Simulation summary

Formula	Symmetry	System	Functional	Remark	Result
TaN	P-6m2	free-standing 1.3 nm thick (0001) film, 9 atomic layers, both faces Ta-terminated, with 6.7 H atoms/nm² adsorbed in an ordered layer on the top face, 300 K, current along [1-100]	PBEsol on rescaled r²SCAN geometries	not checked against measurements; a slightly lower magnetic state may exist; for the clean film: functionals differ widely on its moments	ballistic conductance relative to the clean film along the same crystal direction 0.643
erbium-doped HfO2 in the polar Pca2_1 phase, Er on 6.25% of cation sites with compensating V_O on 1.56% of O sites	-	(001) film under 0% biaxial strain, one quasirandom Hf30Er2O63 supercell, lowest of the unconstrained polarization-reversal paths found, 32 f.u. reversed	r²SCAN+rVV10	4f levels left out	average volume per cation in the transition-state structure 33.55 Å³; computed energy band gap (at the transition state) 4.12 eV
gas-phase dissociative ionization e⁻ + BMe2(CH2SiMe3) → BMe(CH2SiMe3) + CH3⁺ + 2 e⁻	-	-	ωB97M-V//ωB97X-D3(BJ)	not checked against measurements	thermochemical onset at 0 K 14.22 eV
gaseous trimethylborane (BMe3)	-	C atom (bonded to 3 H and B; one of 3 alike), gas phase, single molecule	CCSD(T) with a fixed core hole on r²SCAN+rVV10 geometries	-	carbon 1s core-electron binding energy shift (ΔCEBE) from C bonded to 4 H in gaseous CH4 -0.94 eV
rutile tin dioxide	-	Tc(Sn), charge +1, spin 1, about C2h symmetry, nucleus: Tc with 6 O at 1.94 to 1.99 Å, part of the defect and with the most spin	PBEsol on HSE06 geometries	transition-metal guests' couplings missed their lab check; the orbital term is left out, and may be large	isotropic ⁹⁹Tc hyperfine coupling a -182 MHz; technetium-99 anisotropic hyperfine coupling b (A∥ = a + 2b) 54.4 MHz
magnesium-doped monoclinic Hf0.5Zr0.5O2, S.G. P21/c, 3.12% cation-site doping, O-site vacancies 1.56% compensating and 1.56% uncompensated	-	no applied stress, one SQS realization with cell contents Zr16Hf15MgO62	r²SCAN+rVV10	not checked against measurements	mean static relative permittivity at constant strain 18.3; ⟨ε∞⟩ 4.84; lowest principal static dielectric constant at constant strain 15.1; middle principal static relative permittivity at fixed strain 19.1; largest eigenvalue of the static dielectric tensor at fixed strain 20.6
reaction Mo(C2H5)Cp2Cl* → Mo(C2H4)Cp2Cl* + H* on Mo(110)	-	-	harmonic transition-state theory on RPBE//rev-vdW-DF2	an adsorbate's ring lies on the surface, and has nearly left its metal; the barrier may be far too high, as the path may not begin at the reactant's lowest pose	log10(k_rev/s⁻¹) at 300 °C, per site at unit coverages 0.1
the gas-phase ligand exchange Ir(CH3)F5 + Al(CH3)3 → Ir(CH3)2F4 + Al(CH3)2F	-	-	ωB97X-D3(BJ)	-	change in entropy from reactants to products at 298 K and 1 bar -2.4 J/(mol K); ZPE contribution to the enthalpy of reaction 7.5 kJ mol⁻¹